When the reaction [C5H7O2]* + MoOF4 → F* + [C5H7O2]MoOF3 at a full inhibitor layer of acetylacetone (enol) (bound by Hacac + NH2* → C5H7O2* + NH3; 3.4 per nm²), less one molecule per cell, on amorphous Si3N4 with 4.3 NH2 and 4.3 NH per nm² (1.16 nm² cell) is calculated with r²SCAN+rVV10 (remark: an unconfirmed saddle; one patch of a glass that a learned potential made; the slab has a lower form), the Mo–O distance between the reacting atoms in the transition state is 2.10 Å, the F–Si distance between the reacting atoms in the transition state is 2.15 Å, the Mo–F distance between the reacting atoms in the transition state is 2.04 Å and the O–Si distance between the reacting atoms in the transition state is 1.94 Å.